DFT results

Li2F (P-3m1) by SevenNet-0 (machine-learned potential) → average volume per atom 12.9 Å³ per atom